DFT results

baddeleyite-type HfO$_{2}$, Rh at an interstitial site, net spin 0 μB at charge +3 and 1 μB at charge +2 by DD-r2SCAN (remark: a lower electronic state was found; such values missed their lab check) → PL FWHM (0 K, electron capture, initial charge +3) 0.68 eV